First-principles data

## monoclinic zirconia, platinum substituting for zirconium, charge -3, spin 1/2, about C1 symmetry
PBEsol on HSE06 geometries results
remark: this charge is never the stable one
sum of O atomic spin populations: 0.34 electrons
sum of Pt atomic spin populations: 0.55 electrons
sum of Zr atomic spin populations: 0.10 electrons

## reaction ScCp2Cl* → ScCpCl* + (Cp)* on Sc/Si-terminated ScSi(010) (axes c < a < b)
r2SCAN+rVV10//rev-vdW-DF2 results
remark: this method puts whole depositions too far uphill
reaction energy relative to isolated adsorbed species, without coadsorbate interactions: -0.04 eV

## Pb adatom on Rh(100)
r2SCAN+rVV10 results
remark: the program warned about an electronic state
nearest-neighbor Rh distance at the lowest-energy site: 2.78 angstrom
vertical distance above the outermost atom of the clean surface, at the minimum-energy site: 2.03 angstrom
Bader charge at the most stable site: 0.47 e
unsigned Hirshfeld spin moment of the adatom in its ground-state adsorption site: 0.00 μ_B

## monoclinic hafnium oxide (space group P2<sub>1</sub>/c, monoclinic), lutetium substituting for hafnium paired with titanium substituting for hafnium, in its lowest form at each charge
DFT-HSE06 results
remark: not checked against measurements
(+1/0) level relative to the valence band maximum: 0.33 eV
pressure coefficient of the (+1/0) transition level relative to the valence band maximum: -3 meV/GPa
pressure coefficient of E<sub>C</sub> − ε(+1/0): 3 meV/GPa

## amorphous gallium-zinc oxide (1:5 Ga:Zn), O atom (bonded to 1 Ga and 3 Zn; 3.65 Å from the defect) at interstitial H (charge +1; as a hydroxyl; nearest metals Zn at 2.4 Å, Zn at 2.6 Å, Zn at 3.1 Å, Ga at 3.1 Å and Zn at 3.1 Å)
LAK on r2SCAN geometries results
remark: such values missed their lab check; a learned potential made the glass
¹⁷O quadrupolar coupling constant C_Q: 1.73 MHz

## a-SiO<sub>2</sub> surface at a coverage of 4.1 OH/nm², band of the Si-O stretch of OH bonded to Si (the higher in wavenumber of 2 such; one mode per cell) at the reacting site before the step O-H* + O-HfBr3* → (O)2HfBr2* + HBr (earlier: HfBr4 binds at O-H and loses Br as HBr), 1.5 nm² cell
r2SCAN+rVV10 results
remark: such values missed their lab check in r2SCAN+rVV10; one small patch, and a learned potential made the glass
harmonic frequency: 1053 cm-1
harmonic wavenumber with deuterium substituted for hydrogen: 1020 cm-1

## bare C54-phase TiSi<sub>2</sub>(001), N atom (in C6H18HfN3; bonded to 2 C and Hf, and to Ti of the surface; one of 2 alike) of reacted HfCp(NMe2)3 (split into C6H18HfN3 (on Si and Ti) and C5H5 (on Ti)), coverage 0.64 per nm²
PBEsol ΔSCF on r2SCAN+rVV10 geometries results
remark: not checked against measurements; the thin slab distorts; the surface is metastable, as it has a lower form; other products may be lower
core-level N 1s binding-energy shift (relative to N bonded to 2 C and Hf in gaseous HfCp(NMe2)3, a mean over 3 such atoms, after adding the adsorbate-free surface's work function): -0.70 eV

## bare ZrN(100), ordered monolayer of the carboxylic acid C5H10O2 (R-COOH → RCOO* + ½ H2, R = butyl)
BEEF-vdW on rev-vdW-DF2 geometries results
remark: not checked against measurements; a small difference, which magnifies errors
differential reaction energy per molecule from 3.18 to 3.82 molecules/nm² (negative = favorable): -3.3 eV
differential reaction energy per molecule from 3.82 to 4.77 molecules/nm² (negative = favorable): -2.8 eV

## zinc and germanium co-doped GaN, hexagonal BN-like polymorph with planarity enforced, 8.33% and 8.33% of cation sites respectively, stress-free, one quasi-random Ga40Zn4Ge4N48 cell
r2SCAN+rVV10 results
remark: not checked against measurements
unit-cell parameter a: 3.303 angstrom
unit-cell dimension along the c axis: 4.696 angstrom

## ZrSiO4 (space group I41/amd), Y on Zr's site, charge +1, spin 1, about C1 symmetry, nucleus: Zr with 8 O at 2.06 to 2.31 Å, 7.08 Å from the atom with the most spin
DFT-HSE06 results
remark: the isotropic part is numerically unsure by about 3 MHz; the isotropic part lacks core polarization
isotropic ⁹¹Zr HFCC: 5.91 MHz

## (V_N + F) near the interface of polar-oriented GaN with overlying Si<sub>3</sub>N<sub>4</sub>, 6.0 Å into the GaN from interface 2, the N face, (000-1), of GaN against Si3N4
TASK results
remark: one site in one model; shallow levels aren't counted
thermodynamically stable charge state for E<sub>F</sub> at the GaN valence band maximum: 2 e
charge state with the lowest formation energy for E<sub>F</sub> at the CBM of GaN: 0.00 e

## B1-phase GaN with Fe occupying 4.17% of cation sites, stress-free, one quasi-random Ga46Fe2N48 cell
DFT-r2SCAN results
remark: the same calculation in r2SCAN+rVV10 missed its lab check
energy difference from the wurtzite phase, E − E<sub>wurtzite</sub>: 914.0 meV per formula unit

## wurtzite ZnO with 25% Cd on the cation sublattice, (0001) film at 0% biaxial strain, one quasi-random Zn36Cd12O48 cell
DFT-r2SCAN results
remark: not checked against measurements
unit-cell parameter a: 3.330 angstrom
unit-cell dimension along the c axis: 5.321 angstrom

## near-interface V_S–N defect in an a-Al<sub>2</sub>O<sub>3</sub>/ML MoS<sub>2</sub> stack, 1.5 Å into the monolayer MoS2 from interface 1
TASK results
remark: one site in one model; the same calculation in HSE06 missed its lab check
thermodynamic charge transition level ε(+1/0) relative to the valence band maximum of monolayer MoS<sub>2</sub>: 0.23 eV
thermodynamic charge transition level ε(0/-1) relative to the valence band maximum of monolayer MoS<sub>2</sub>: 0.80 eV

## Ge–Sn bond oxidation in GeF<sub>3</sub>-SnH<sub>3</sub> (GeSn model cluster) by aqueous HO<sub>2</sub>⁻, 3 further explicit waters, etchant at 1 mol/L, a second alternative to the lowest path found, multistep oxidation
ωB97M-V/C-PCM//B3LYP-D4 results
remark: this method missed its lab check; rough, as a constrained structure stands in for a saddle; probably too high, as this functional overestimates saddles with a long O-O bond
activation free energy at 25 °C (largest rise from the reactants or any earlier minimum): 96.8 kJ mol⁻¹

## amorphous In-Ga-Zn oxide (In:Ga:Zn = 10:1:1), O atom (bonded to 3 In; 2.89 Å from the defect) at an O vacancy (charge +2; the missing O was bonded to 2 In and 1 Zn; nearest metals Zn at 1.9 Å, In at 2.2 Å, In at 2.3 Å, In at 3.2 Å and In at 3.5 Å)
LAK on r2SCAN geometries results
remark: such values missed their lab check; a learned potential made the glass
¹⁷O quadrupolar coupling constant C_Q: 2.47 MHz

## [Ag(CH<sub>2</sub>N<sub>5</sub>)(OH)]- in aqueous media, linear, singlet, ligand bound by 1 ring N; ligand, in any protonation state: 5-aminotetrazolate
ωB97M-V/SMD//B3LYP-D4 with 12 explicit outer waters results
net IAO charge on the outer-sphere waters: -0.39 e

## reaction of the HF<sub>2</sub>⁻ anion with SnF<sub>3</sub>–OSn(OH)<sub>3</sub> (model compound for SnO<sub>2</sub>) that cleaves the Sn–O linkage in water, 3 further explicit waters, etchant at 1 mol/L, a path on which the metal first binds the new group
ωB97M-V/SMD//B3LYP-D4 results
remark: this method missed its lab check; includes the metal's uptake of water; the metal may hold too few waters; forms with a further bridge, which can be much lower, were left out
ΔG<sub>RC</sub> relative to isolated reactants (T = 25 °C): -166.0 kJ mol⁻¹
ΔG‡(TS1) vs. separated reactants (Sn–F formation + H transfer, 25 °C): -120.0 kJ mol⁻¹
ΔG for forming the first intermediate, with the bond unbroken and a new non-water ligand on the metal, from the separate reactants at 25 °C: -205.2 kJ mol⁻¹
Gibbs energy of the second transition state relative to the separated reactants (Sn-F forms, Sn-O breaks and H transfer, 25 °C): -135.0 kJ/mol
Gibbs free energy change at 25 °C from the separated reactants to the second intermediate, with the bond intact and a new non-water ligand on the metal center: -225.8 kJ mol⁻¹
Gibbs free energy change from the isolated reactants to transition state 3 (tin–oxygen bond scission) at 25 °C: -144.2 kJ mol⁻¹

## cation-codoped polar orthorhombic ZrO<sub>2</sub> containing Ca (6.25% of cation sites) and Ta (12.5% of cation sites), stress-free, one quasi-random Zr26Ta4Ca2O64 cell, single domain, axis 1 the long one and 3 along the polarization as counted from fluorite
DFT-PBEsol results
remark: not checked against measurements
piezoelectric charge constant d33: -1.7 pm/V
piezoelectric charge constant d31: -3.1 pm/V
piezoelectric charge constant d32: -2.9 pm/V
piezoelectric charge constant d15: -1.8 pm/V
piezoelectric charge constant d24: 13.7 pm/V
effective piezoelectric coefficient d33,f of a clamped film along c: -3.61 pm/V

## sublimation 1/2 Bi2(Et)4(s) → BiC4H10(g), molecular crystal, space group P21/c, 2 formula units per primitive cell
rev-vdW-DF2 results
remark: this method missed its lab check on differences between like compounds; this functional's sublimation energies depend on the pseudopotentials
static sublimation energy without vibrational contributions: 139.5 kJ mol⁻¹
solid-to-gas enthalpy change at 298 K: 134.8 kJ mol⁻¹

## W(110)-(2×1)-O (θ = 1/2, 3-fold hollow sites), surface W atom (bonded to O and 10 W, and to Cl of the adsorbate; 1.1 Å below the adsorbate-free surface's top heavy atom; one of 4 alike) beside the adsorbed product of the step TiCl4 → TiCl3* + Cl*, coverage 0.88 per nm²
r2SCAN+rVV10 results
remark: the product may have lower forms
d(W–O): 2.54 angstrom
shortest W-W bond distance: 2.58 angstrom
largest bond length d(W–W): 3.30 angstrom
W–Cl bond length to the adsorbate: 2.52 angstrom

## orthorhombic Hf<sub>0.5</sub>Zr<sub>0.5</sub>O<sub>2</sub>(100)/amorphous SiO<sub>2</sub> stack, O atom (bonded to 1 Si at 1.58 Å and 1 Hf at 2.06 Å with an angle of 99°; 6.6 Å from the defect's centre; 0.6 Å into the amorphous SiO2 from the interface) at an O vacancy with added H (charge +1; 0.4 Å into the orthorhombic Hf0.5Zr0.5O2 from the interface) in a stack
HSE06 ΔSCF results
remark: atoms' shifts narrowly missed their lab check; one small model of the interface; the alloy is an ordered stand-in; includes a wider rearrangement of the stack
change in the same atom's O 1s binding energy on introducing the defect: 0.12 eV

## ordered Hf<sub>0.5</sub>Zr<sub>0.5</sub>O<sub>2</sub> (space group Pc, monoclinic), aluminum substituting for zirconium paired with tungsten substituting for hafnium, polar orthorhombic phase, Hf and Zr in alternate (001) planes, charge 0, spin 1/2, about C1 symmetry, nucleus: Zr with 7 O at 2.03 to 2.31 Å, 3.45 Å from the atom with the most spin
r2SCAN on HSE06 geometries results
remark: not checked against measurements
quadrupolar coupling constant of ⁹¹Zr: 19.9 MHz

## interstitial Pb impurity in hydrogenated silicon nitride dielectric (amorphous SiN:H, [H] = 20 at.%), charge +2, mean over cells' lowest sites
DFT-r2SCAN results
remark: the glass is a bond-switching model; the guest binds to a flaw of the glass in some cells
Bader charge of Pb: 1.31 e
net spin moment: 0.0 μ_B

## wurtzite AlN (space group P63mc), Zn on Al's site next to a vacancy of Al, net spin 2 μB at charge -2 and 1 μB at charge -3, in a metastable form at charge -3
HSE06 + one-dimensional multiphonon theory results
remark: the pair isn't bound at some charges; from an extrapolated curve; other routes probably dominate; such values missed their lab check badly, and real capture can be far faster
direct multiphonon hole capture cross-section at 300 K, charge state -3: 1.9e-24 cm²
direct multiphonon hole capture cross-section at 150 K, charge state -3: 1.7e-24 cm²
direct multiphonon hole capture cross-section at 450 K, charge state -3: 6e-24 cm²
hole capture coefficient C<sub>p</sub> at 300 K by direct multiphonon capture, initial charge state -3: 1.8e-17 cm³/s
activation energy of the hole capture cross section near 300 K for charge state -3: 0.04 eV

## reconstructed clean β-Si<sub>3</sub>N<sub>4</sub>(0001) surface after adsorption of 5.3 Cl/nm², 1.50 nm² cell
r2SCAN+rVV10 results
remark: a rebuilt layer, which a real surface needn't reach
number of back bonds broken in the simulation cell: 13

## amorphous gallium-zinc oxide (1:1 Ga:Zn), O atom (bonded to 3 Ga and 1 Zn at 1.90 to 2.12 Å), defect-free, quenched sample 4
DFT-r2SCAN results
remark: such values missed their lab check; a learned potential made the glass
¹⁷O quadrupolar coupling constant C_Q: 3.07 MHz
quadrupolar asymmetry parameter η<sub>Q</sub>: 0.50

## amorphous indium-zinc oxide (2:1 In:Zn), O atom (bonded to 3 In and 1 Zn; 3.14 Å from the defect) at an O vacancy with one H 2.7 Å away (charge -1; as H on metal; the missing O was bonded to 3 In and 1 Zn; the metals nearest to the vacant site are In at 1.5 Å, In at 2.1 Å, Zn at 2.2 Å, In at 2.4 Å and In at 3.7 Å)
LAK on r2SCAN geometries results
remark: such values missed their lab check; a learned potential made the glass; it may ionize in a larger cell; metals trap two of the electrons, and in HSE06 such forms are almost never as stable as charge +1; the sign means little, as η is near 1
¹⁷O quadrupolar coupling constant C_Q: -2.17 MHz

## reaction C2H4* → 2 CH2* on Si-terminated PtSi(011) (axes b < a < c) precovered with 15.8 Si per nm², 1.58 nm² cell
optB88-vdW//rev-vdW-DF2 results
remark: not checked against measurements; the surface itself rearranges; the layer rearranges into a higher form than its reference, and a lower one may exist; the search may have missed a lower arrangement of the layer
reaction energy relative to isolated adsorbed species, without coadsorbate interactions: 0.21 eV

## otherwise H-covered Si(111), band of the Si-Cl stretch of Cl bonded to Si (one mode per cell) at the reacting site after the step SiHCl3(g) → SiHCl2* + Cl* (at two neighbouring top atoms (bare Si and bare Si)), 1.2 nm² cell
r2SCAN+rVV10 results
remark: the product may have lower forms
harmonic frequency: 516 cm-1
harmonic wavenumber with deuterium substituted for hydrogen: 516 cm-1

## clean CaO(100) slab, reaction Ca* + HfCl4(g) → [1 Hf in Ca's place, with 2 Cl adsorbed]* + CaCl2(g) at a top Ca atom (originally bonded to 5 O), 1.37 nm² cell
rev-vdW-DF2//r2SCAN+rVV10 results
remark: not checked against measurements
ΔE<sub>rxn</sub> of the conversion: -2.00 eV

## gaseous AlMe2(dmae), name: (2-dimethylaminoethoxo)dimethylaluminium
binary-encounter-Bethe (BEB) theory on Hartree-Fock orbitals with an ωB97M-V threshold results
remark: this method missed its lab check
total electron ionization (EI) cross-section maximum: 22.2 Å²